FeCo2Pt(110) surface (#99), 3.7 Å slab / GGA-PBEsol / workfunction 4.99 eV
Sc3CoCu2(010) surface (#65), 20.2 Å slab / GGA-PBEsol / net magnetic moment μ 0.03 Bohr magnetons per atom
Hf4InTe8 (#166) / r²SCAN / density of electronic states g(E) within roughly 0.4 eV on either side of the Fermi level 0.334 states/eV per atom
Y4PtIn3, film with its surfaces parallel to the (110) planes, thickness t ≈ 10 Å (ordered-cell indices), Sc substitution at the outermost Y sites / HISS / workfunction 3.86 eV
Hg2Zn3Se2S2Te (#6) / r²SCAN / energy relative to the composition-weighted average of Hg2Zn3Se4Te and Hg2Zn3S4Te in their R3m forms 2.760 meV per atom
Ca3Ga5 (#11), Zn on the Ga site (site 1 of 3), sublattice concentration 1/20 / WC (remark: doubtful: it includes the strain energy of another functional's geometry) / energy of substitution 0.63 eV
AgNCO (P21/m), Li substituting for Ag, 1 in 8 / r2SCAN+D3(BJ) (remark: doubtful) / b-axis length 6.227 Å / lattice constant c 5.401 Å / mean distance between the dopant and its 2 nearest neighbours 1.989 Å
Fe2Hf3Si4 (#12), neutral Fe vacancy defect, supercell of 36 atoms / HSE / density of electronic states g(E) within roughly 0.4 eV on either side of the Fermi level 0.320 states/eV per atom
Y5PtZn4 (#123) / r2SCAN+SOC / density of electronic states g(E) within roughly 0.2 eV on either side of the Fermi level 0.751 states/eV per atom
La2Au4GaGe3 (#21), Sn on the Ge site (4-fold site), sublattice concentration 1/9 / r2SCAN+SOC / density of electronic states g(E) within roughly 0.4 eV on either side of the Fermi level 0.341 states/eV per atom
Al6C3N2 (#166), Ti on the Al site (next to 1 N), sublattice concentration 1/24 / MACE-MPA-0+D3(BJ) (machine-learned potential) / energy of substitution -0.34 eV
ScHf2NiCu2Al3 (Amm2), (010) surface, 22.3 Å film / r2SCAN+rVV10 (remark: doubtful: it includes the strain energy of another functional's geometry) / surface energy σ 2.48 J m⁻²